Calculated properties

HSE06 predicts that the point defect Cd(Zn) in ZnCaSrPAs (Cmc21) (1 out of 6) has a calculated largest gap near EF of 1.484 eV and a calculated electronic gap between occupied and empty levels of 1.484 eV.

HSE06 gives the neutral point defect In(Ga) (site 3 of 5) in ordered In0.125Ga0.875Sb (Pmm2) (32-atom host supercell) a calculated largest gap near EF of 0.729 eV and a calculated electronic gap between occupied and empty levels of 0.729 eV.